Calculated properties

Calculations on MnCoAs (Pnma) with DFT (r2SCAN) yield a shear modulus of 67 GPa and a Young's modulus of 161 GPa.
With DFT (r2SCAN), we obtain for tetragonal Ca₄Nd₄Cu₃Al₂O₁₆ (#139) a bulk modulus of 149 GPa.
With DFT (r2SCAN), we obtain for the (0001) surface of Co2Ni6Cu2H5 (P-3m1) a surface energy of 1.09 J/m².
With DFT-PBEsol, we obtain for a (211)-oriented surface of tetragonal Ac₂CoN₂ (#139) a work function of 2.11 eV.